First-principles data

| Compound | Symmetry | Case | experiment | Theory | Remark | Result |
|---|---|---|---|---|---|---|
| Cu2O | Pn-3m | -1.2% biaxial strain in the (001) plane | unstrained Cu2O (Pn-3m): hole mass 0.58 m_e (cyclotron resonance) | PBEsol+D3(BJ) | - | mh* (harmonic average over directions) 0.324 m₀; energy relative to the unstrained structure 0.171 meV/atom; direction-averaged in-plane stress σip (positive for tension) -0.191 GPa |
| ordered AlP0.25As0.75 | No. 6 | - | - | PBE+D3(BJ) | - | calculated E_gap 1.7 eV |
| NiZr7Si8 | No. 6 | - | - | rSCAN | doubtful: it includes the strain energy of another functional's geometry | formation energy per atom -0.8 eV per atom |
| Ta2Si3C5 | No. 160 | - | - | DFT-PBE | - | atomic volume 12 Å³/atom |